Simulation summary

## Langmuir–Hinshelwood step cyclo[C(CH2)CHCHCHCH](a) + O(a) → cyclo[C(CH)CHCHCHCH](a) + OH(a) over Rh(100)
optB88-vdW//rev-vdW-DF2 results
remark: the same calculation in rev-vdW-DF2 missed its lab check
ΔE‡ from the separately adsorbed reactants: 1.52 eV

## the reaction Ru(tmm)(CO)3* + O* → Ru(CO)3* + CH2C(CH2)CH2O* on Ru(10-15) precovered with 8.9 O per nm², 1.69 nm² cell, tmm: trimethylenemethane
rev-vdW-DF2 results
remark: this method missed its lab check on clean surfaces' barriers; the layer rearranges into a higher form than its reference, and a lower one may exist; an adsorbed state may be short-lived; the layer rearranges into a lower form than its reference; the layer has a lower arrangement that the search missed; the barrier may be far too high, as the path may not begin at the reactant's lowest pose; the search may have missed a lower arrangement of the layer; the barrier may be too low, as DFT didn't follow the whole path; DFT didn't follow the whole path
ΔE‡ from the separately adsorbed reactants: 2.19 eV